Calculated properties

amorphous form of InGaZnO4, O atom (bonded to 2 In, 1 Ga and 1 Zn at 1.88 to 2.17 Å), no defects, quench #1 / LAK on r2SCAN geometries (remark: such values missed their lab check; a learned potential made the glass; the sign means little, as η is near 1) / NQCC C_Q for ¹⁷O: -1.75 MHz